Computed values

Crystal  Space group  Case  Functional  Remark  ¹⁸¹Ta isotropic hyperfine constant a [MHz]
HZO  No. 7  complex of a Ta-on-Hf substitution and an Y-on-Zr substitution, polar orthorhombic phase, Hf and Zr in alternate (001) planes, charge -1, spin 1/2, about C1 symmetry, nucleus: Ta with 7 O at 1.95 to 2.29 Å, part of the defect and with the most spin  PBEsol on HSE06 geometries  transition-metal guests' couplings missed their lab check; much of the isotropic part may be the PAW potential's error; the PAW potential made test molecules' isotropic parts too large; the orbital term is left out, and may be large; the isotropic part lacks core polarization  -235
orthorhombic hafnia  No. 29  complex of a Si-on-Hf substitution and a Ta-on-Hf substitution, charge -2, spin 1/2, about C1 symmetry, nucleus: Ta with 7 O at 1.99 to 2.34 Å, part of the defect and with the most spin  DD-PBE0 on HSE06 geometries  transition-metal guests' couplings missed their lab check; much of the isotropic part may be the PAW potential's error; the PAW potential made test molecules' isotropic parts too large; the electron may be partly the host's own; the orbital term is left out, and may be large; the isotropic part lacks core polarization  -554
monoclinic zirconium dioxide  No. 14  complex of a Cl-on-O substitution and a Ta-on-Zr substitution, charge -1, spin 1/2, on the O site with 3 Zr at a mean 2.09 Å, about C1 symmetry, nucleus: Ta with 6 O at 2.09 to 2.32 Å and 1 Cl at 2.39 Å, part of the defect and with the most spin  PBEsol on HSE06 geometries  transition-metal guests' couplings missed their lab check; this charge is never the stable one; much of the isotropic part may be the PAW potential's error; the PAW potential made test molecules' isotropic parts too large; the orbital term is left out, and may be large; the isotropic part lacks core polarization  -223
α-aluminum oxide  -  Ta interstitial, charge +2, spin 1/2, about Ci symmetry, nucleus: Ta with 6 O at 2.08 to 2.11 Å and 2 Al at 2.33 Å, part of the defect and with the most spin  PBEsol on HSE06 geometries  transition-metal guests' couplings missed their lab check; this charge is never the stable one; much of the isotropic part may be the PAW potential's error; the PAW potential made test molecules' isotropic parts too large; the orbital term is left out, and may be large; the isotropic part lacks core polarization  -368